Computed values

When CuAuAl (I4mm) is calculated with DFT-r2SCAN, the reflectance (450 nm) is 54 %, the reflectance (550 nm) is 59 %, the reflectance (633 nm) is 69 % and the reflectance (650 nm) is 69 %.
When Y$_{2}$Fe$_{5}$C$_{4}$ (Fmmm, No. 69) is calculated with DFT-r2SCAN, the reflectance (450 nm) is 50 %, the reflectance (550 nm) is 50 %, the reflectance (633 nm) is 49 % and the reflectance (650 nm) is 49 %.